Simulation summary

At the r2SCAN on r2SCAN+rVV10 geometries level, one triplet O2 molecule in porous organosilica glass (SiCOH) with Me/Si = 2/3 (simulation cell: Si27C18O45H54) (at the bottleneck of one simulation cell, centered 2.62 Å from the nearest atom of the unperturbed glass, shortest guest–host contact O···H 2.75 Å) (remark: not checked against measurements; the glass is a bond-switching model; the search can miss sites where the gas takes an electron or reacts; a lower path may be missing; the top is approximate, as no saddle converged) shows an E_a for permeation (highest transition state on the easiest route through the glass vs. the free gas) of -0.04 eV and a diffusion activation energy E_D (maximum along the most favourable pathway through the glass, measured from the most stable site) of 0.03 eV.

According to PBEsol on HSE06 geometries, an O vacancy (charge 0; 5.2 Å into the amorphous Al2O3 from the interface; nearest its centre are Al at 1.5 Å, Al at 1.8 Å and Al at 2.2 Å) in a stack of a-ZrO2/a-Al2O3 stack (remark: atoms' shifts narrowly missed their lab check; one small model of the interface) has a change in initial-state O 1s binding energy caused by the defect at one atom 2.6 Å from its centre of 0.77 eV, a defect-induced initial-state O 1s binding-energy shift averaged over 2 atoms 2.7 Å from the defect center of -0.15 eV, a change in initial-state O 1s binding energy caused by the defect at one atom 3.0 Å from its centre of -0.35 eV, a change in initial-state O 1s binding energy caused by the defect at one atom 3.1 Å from its centre of -0.10 eV, a change in initial-state Al 2p binding energy caused by the defect at one atom 3.2 Å from its centre of 0.29 eV and a defect-induced ΔE_B(O 1s) (initial state, one atom 3.4 Å from the defect center, lower of 2 distinct values there) of -0.01 eV.

At the RPBE//r2SCAN+rVV10 level, the etch step (*Ge)3GeCl + Cl2(g) → (*Ge)2GeCl2 + *GeCl (Cl2 breaking the Ge-Ge back bond) on Ge(111) with one Cl on each top Ge atom (1.25 nm² slab cell) (remark: not checked against measurements; a ligand bridges two atoms, which the equation doesn't show; other bonds change too) shows a reaction energy from the separated reactants to the product of 1.95 eV.

According to rev-vdW-DF2, the surface reaction C2H6(ads) → C2H5(ads) + H(ads) on C49-TiSi2(021) with Si termination (lattice parameters a < c < b) (remark: this method missed its lab check) has a reaction barrier measured from the adsorbed reactant of 1.48 eV and an E_TS relative to the gas-phase reactant of 1.27 eV.